Simulation summary

gas-phase dissociative electron attachment e⁻ + CrCp(NH2) → Cr(NH2)⁻ + Cp | r2SCAN-D4//ωB97X-D3(BJ) (remark: not checked against measurements) | thermochemical threshold at 0 K 2.95 eV
corundum (Al2O3), complex of a La substitutional on Al and the H interstitial (La_Al–H_i), charge 0, spin 1/2, about C1 symmetry, nucleus: H with 2 Al at 1.90 to 2.02 Å, 6 O at 1.97 to 2.15 Å and 1 La at 2.82 Å, part of the defect and with the most spin | PBEsol on HSE06 geometries (remark: this charge is never the stable one) | ¹H isotropic hyperfine coupling constant 1260 MHz | ¹H anisotropic hyperfine constant b (A∥ = a + 2b) 7.12 MHz | ∫(ρ↑ − ρ↓) dV over the atom's Voronoi cell 0.608 electrons
amorphous-phase GeSe2, reaction Se-Se + H2 → Se-H + H-Se of one molecule with one Se-Se bond, 2 typical bonds, averaged | r2SCAN+rVV10 (remark: barely checked against measurements; a learned potential made the glass; probably about 0.2 eV too low, to judge by coupled cluster on molecules) | reaction barrier measured from the free molecule and the empty glass 1.77 eV | E_act with respect to the molecule's most favorable state next to the bond 1.77 eV
TaN [P-6m2], vacancy-mediated migration of Sb, substitutional on the Ta site, paired with V_Ta | r2SCAN meta-GGA (remark: this method missed its lab check) | extrinsic diffusion activation energy (fixed vacancy concentration) 3.28 eV
V_O near the a-La2O3/a-HfO2 interface, 0.5 Å into the amorphous La2O3 from interface 1, total charge 0, reaction: the O vacancy + H2 → 2 H on its cations | r2SCAN+rVV10 (remark: one path at one site in one model; the start was held apart, and is no minimum; the H2 is bound to the site; not checked against measurements) | initial-state energy on the reaction path, measured from the bare neutral site and isolated H2 0.15 eV
ordered Ga0.5Al0.5Sb [P-4m2], Sr substitutional on Ga (Sr_Ga), alloy with an ordered atomic arrangement | DD-RSH-CAM (remark: a further charge may be stable; this method missed its lab check) | highest stable defect charge state 0.00 e | minimum stable charge q_min -1 e
single interstitial Ag atom in a-LaAlO3, q = -1 e, Fermi level in mid-gap, arithmetic mean over the global-minimum sites of the cells | HSE06 on r2SCAN geometries (remark: not checked against measurements; a learned potential made the glass) | solution energy relative to an isolated Ag atom 1.25 eV
AlN, complex of a Ge substitutional on Al and the N vacancy (Ge_Al–V_N), μ_tot(q = -2) = 0 μB, μ_tot(q = -3) = 1 μB | DD-r2SCAN (remark: such values missed their lab check) | relaxation energy in charge state -2, from the equilibrium geometry of charge state -3 0.83 eV | dimensionless Huang–Rhys coupling constant S for the defect relaxing in charge state -2 from its charge -3 geometry 23 | accepting-mode phonon energy ħΩ for charge state -2, along the -2/-3 configuration coordinate 30 meV | relaxation energy in charge state -3, from the equilibrium geometry of charge state -2 1.06 eV | dimensionless Huang–Rhys coupling constant S for the defect relaxing in charge state -3 from its charge -2 geometry 29 | accepting-mode phonon energy ħΩ for charge state -3, along the -2/-3 configuration coordinate 32 meV